Simulation summary

A Zn atom (bonded to 5 O; to 4 O without the defect; 2.74 Å from the defect) at interstitial H (charge +1; as a hydroxyl; nearest metals Zn at 2.3 Å, Zn at 2.4 Å, Zn at 2.4 Å, Zn at 2.6 Å and Zn at 2.7 Å) in amorphous In-Ga-Zn oxide (In:Ga:Zn = 1:1:4) was studied in r2SCAN meta-GGA (remark: such values missed their lab check; a learned potential made the glass; includes a lasting rearrangement of the glass), where its ⁶⁷Zn quadrupole coupling C_Q (eQV_zz/h) equals 22.5 MHz and its electric-field-gradient (EFG) asymmetry η equals 0.70.

Within HSE06 on r2SCAN geometries, a Zn atom (with a share of the trapped electrons; neighbours O at 1.96 and 1.96 Å; nearest metal Zn at 2.47 Å; 1.36 Å from the defect) at an O vacancy (charge 0; the missing O was bonded to 4 Zn; nearest metals Zn at 1.4 Å, Zn at 1.7 Å, Zn at 2.1 Å, Zn at 2.5 Å and Zn at 3.6 Å) in amorphous In-Zn oxide (In:Zn = 1:5) (remark: such values missed their lab check; a learned potential made the glass) is found to have a ⁶⁷Zn quadrupole coupling C_Q (eQV_zz/h) of 42.4 MHz and an electric-field-gradient (EFG) asymmetry η of 0.19.

A Zn atom (bonded to 4 O at 1.88 to 2.13 Å) in non-crystalline In–Ga–Zn oxide with [In]:[Ga]:[Zn] = 2:1:2 (undefected host, quenched structure no. 1) was studied in r2SCAN meta-GGA (remark: such values missed their lab check; a learned potential made the glass; the sign means little, as η is near 1), where its ⁶⁷Zn quadrupole coupling C_Q (eQV_zz/h) equals 41.3 MHz and its electric-field-gradient (EFG) asymmetry η equals 0.91.

Within r2SCAN meta-GGA, a Zn atom (bonded to 5 O at 1.96 to 2.12 Å) in amorphous Ga-Zn oxide (Ga:Zn = 5:1) (defect-free, quenched sample 1) (remark: such values missed their lab check; a learned potential made the glass) is found to have a ⁶⁷Zn quadrupole coupling C_Q (eQV_zz/h) of 27.8 MHz and an electric-field-gradient (EFG) asymmetry η of 0.24.

A Zn atom (bonded to 4 O; 4.00 Å from the defect) at an O vacancy (charge +2; the missing O was bonded to 2 In and 1 Zn; nearest metals In at 2.2 Å, In at 2.4 Å, Zn at 2.6 Å, Zn at 3.7 Å and Zn at 3.7 Å) in InGaZnO4 in a low-density amorphous state at 5.53 g/cm³ was studied in LAK on r2SCAN geometries (remark: such values missed their lab check; a learned potential made the glass), where its ⁶⁷Zn quadrupole coupling C_Q (eQV_zz/h) equals 28.2 MHz.

Within LAK on r2SCAN geometries, a Zn atom (neighbours O at 1.92, 1.99, 2.07 and 2.21 Å; H at 1.68 Å; nearest metal Zn at 2.77 Å; 1.68 Å from the defect) at interstitial H (charge -1; as H on metal; nearest metals Zn at 1.7 Å, In at 1.7 Å, Zn at 2.5 Å, In at 3.1 Å and In at 3.3 Å) in non-crystalline In–Ga–Zn oxide with [In]:[Ga]:[Zn] = 5:1:3 (remark: such values missed their lab check; a learned potential made the glass; usually not the lowest form at this charge) is found to have a ⁶⁷Zn quadrupole coupling C_Q (eQV_zz/h) of 25.6 MHz and an electric-field-gradient (EFG) asymmetry η of 0.47.

A Zn atom (bonded to 5 O; 3.71 Å from the defect) at an O vacancy holding one H (charge -1; as H on metal; the missing O was bonded to 1 In, 1 Ga and 1 Zn; nearest metals In at 1.7 Å, In at 2.0 Å, In at 2.3 Å, Zn at 2.3 Å and Zn at 3.7 Å) in non-crystalline In–Ga–Zn oxide with [In]:[Ga]:[Zn] = 5:1:6 was studied in LAK on r2SCAN geometries (remark: such values missed their lab check; a learned potential made the glass; the structure isn't a minimum in HSE06; metals trap two of the electrons, and in HSE06 such forms are almost never as stable as charge +1), where its ⁶⁷Zn quadrupole coupling C_Q (eQV_zz/h) equals -13.5 MHz.

A Zn atom (bonded to 4 O at 1.87 to 2.17 Å) in non-crystalline In–Ga–Zn oxide with [In]:[Ga]:[Zn] = 1:3:2 (undefected host, quenched structure no. 3) was studied in HSE06 on r2SCAN geometries (remark: such values missed their lab check; a learned potential made the glass), where its ⁶⁷Zn quadrupole coupling C_Q (eQV_zz/h) equals 29.0 MHz.

A Zn atom (bonded to 4 O at 1.93 to 2.11 Å) in non-crystalline In–Ga–Zn oxide with [In]:[Ga]:[Zn] = 1:3:6 (undefected host, quenched structure no. 3) was studied in r2SCAN with semicore states (remark: such values missed their lab check; a learned potential made the glass), where its ⁶⁷Zn quadrupole coupling C_Q (eQV_zz/h) equals 21.8 MHz.

A Zn atom (bonded to 4 O at 1.94 to 2.02 Å) (the higher in coupling of 2 such) in non-crystalline In–Ga–Zn oxide with [In]:[Ga]:[Zn] = 1:1:2 (undefected host, quenched structure no. 1) was studied in LAK on r2SCAN geometries (remark: such values missed their lab check; a learned potential made the glass), where its ⁶⁷Zn quadrupole coupling C_Q (eQV_zz/h) equals 22.6 MHz.

A Zn atom (neighbours O at 2.00, 2.01 and 2.02 Å; H at 1.66 Å; nearest metal Ga at 3.06 Å; 1.66 Å from the defect) at an O vacancy holding one H (charge +1; as H on metal; the missing O was bonded to 3 In and 1 Zn; nearest metals Zn at 1.8 Å, In at 2.1 Å, In at 2.5 Å, In at 2.6 Å and Zn at 3.6 Å) in amorphous In-Ga-Zn oxide (In:Ga:Zn = 3:1:2) was studied in LAK on r2SCAN geometries (remark: such values missed their lab check; a learned potential made the glass), where its ⁶⁷Zn quadrupole coupling C_Q (eQV_zz/h) equals -7.5 MHz and its electric-field-gradient (EFG) asymmetry η equals 0.48.

A Zn atom (bonded to 4 O at 1.92 to 2.16 Å) in amorphous Ga-Zn-O with Ga:Zn = 1:1 (undefected host, quenched structure no. 1) was studied in r2SCAN meta-GGA (remark: such values missed their lab check; a learned potential made the glass), where its ⁶⁷Zn quadrupole coupling C_Q (eQV_zz/h) equals 26.1 MHz and its electric-field-gradient (EFG) asymmetry η equals 0.43.

A Zn atom (bonded to 5 O at 1.92 to 2.25 Å) in amorphous In-Ga-Zn oxide (In:Ga:Zn = 1:4:1) (defect-free, quenched sample 2) was studied in LAK on r2SCAN geometries (remark: such values missed their lab check; a learned potential made the glass; the sign means little, as η is near 1), where its ⁶⁷Zn quadrupole coupling C_Q (eQV_zz/h) equals 12.2 MHz.

Within LAK on r2SCAN geometries, a Zn atom (bonded to 4 O; 3.90 Å from the defect) at interstitial H (charge +1; as a hydroxyl; nearest metals In at 2.6 Å, In at 2.6 Å, Zn at 2.7 Å, Zn at 2.8 Å and Zn at 3.0 Å) in amorphous In-Zn-O with In:Zn = 2:1 (remark: such values missed their lab check; a learned potential made the glass; includes a lasting rearrangement of the glass) is found to have a ⁶⁷Zn quadrupole coupling C_Q (eQV_zz/h) of -21.8 MHz.

A Zn atom (bonded to 4 O at 1.89 to 2.17 Å) in non-crystalline In–Ga–Zn oxide with [In]:[Ga]:[Zn] = 3:1:1 (undefected host, quenched structure no. 3) was studied in LAK on r2SCAN geometries (remark: such values missed their lab check; a learned potential made the glass), where its ⁶⁷Zn quadrupole coupling C_Q (eQV_zz/h) equals 33.1 MHz.

A Zn atom (bonded to 4 O; 3.76 Å from the defect) at an O vacancy holding one H (charge +1; as H on metal; the missing O was bonded to 3 In and 1 Zn; nearest metals In at 1.9 Å, Zn at 2.0 Å, In at 2.5 Å, In at 3.1 Å and Zn at 3.5 Å) in amorphous In-Ga-Zn oxide (In:Ga:Zn = 4:2:3) was studied in r2SCAN meta-GGA (remark: such values missed their lab check; a learned potential made the glass), where its ⁶⁷Zn quadrupole coupling C_Q (eQV_zz/h) equals 9.5 MHz and its electric-field-gradient (EFG) asymmetry η equals 0.64.

A Zn atom (bonded to 4 O at 1.89 to 2.24 Å) in amorphous Ga-Zn-O with Ga:Zn = 1:2 (undefected host, quenched structure no. 2) was studied in r2SCAN meta-GGA (remark: such values missed their lab check; a learned potential made the glass), where its ⁶⁷Zn quadrupole coupling C_Q (eQV_zz/h) equals 32.3 MHz and its electric-field-gradient (EFG) asymmetry η equals 0.36.

A Zn atom (bonded to 4 O at 1.93 to 2.15 Å) in amorphous In-Zn oxide (In:Zn = 1:1) (defect-free, quenched sample 4) was studied in HSE06 on r2SCAN geometries (remark: such values missed their lab check; a learned potential made the glass), where its ⁶⁷Zn quadrupole coupling C_Q (eQV_zz/h) equals 15.0 MHz.

A Zn atom (bonded to 4 O at 1.89 to 2.02 Å) in amorphous In-Ga-Zn oxide (In:Ga:Zn = 2:1:1) (defect-free, quenched sample 5) was studied in LAK on r2SCAN geometries (remark: such values missed their lab check; a learned potential made the glass), where its ⁶⁷Zn quadrupole coupling C_Q (eQV_zz/h) equals 17.7 MHz.

Within HSE06 on r2SCAN geometries, a Zn atom (bonded to 4 O at 1.90 to 2.20 Å) in amorphous In-Zn-O with In:Zn = 1:3 (undefected host, quenched structure no. 1) (remark: such values missed their lab check; a learned potential made the glass) is found to have a ⁶⁷Zn quadrupole coupling C_Q (eQV_zz/h) of 25.8 MHz.

A Zn atom (bonded to 4 O; to 5 O without the defect; 3.29 Å from the defect) at an O vacancy holding two H (charge 0; as two H on metals; the missing O was bonded to 1 In, 2 Ga and 1 Zn; nearest metals Zn at 1.9 Å, Ga at 2.0 Å, In at 2.2 Å, Ga at 3.0 Å and Ga at 3.2 Å) in non-crystalline In–Ga–Zn oxide with [In]:[Ga]:[Zn] = 1:2:1 was studied in HSE06 on r2SCAN geometries (remark: such values missed their lab check; a learned potential made the glass; includes a lasting rearrangement of the glass; the sign means little, as η is near 1), where its ⁶⁷Zn quadrupole coupling C_Q (eQV_zz/h) equals 20.6 MHz.

Within r2SCAN meta-GGA, a Zn atom (bonded to 4 O; 2.96 Å from the defect) at interstitial H (charge +1; as a hydroxyl; nearest metals Zn at 2.6 Å, Zn at 2.7 Å, Zn at 2.8 Å, Zn at 3.0 Å and Zn at 3.0 Å) in amorphous Ga-Zn-O with Ga:Zn = 1:5 (remark: such values missed their lab check; a learned potential made the glass; includes a lasting rearrangement of the glass) is found to have a ⁶⁷Zn quadrupole coupling C_Q (eQV_zz/h) of 18.8 MHz and an electric-field-gradient (EFG) asymmetry η of 0.07.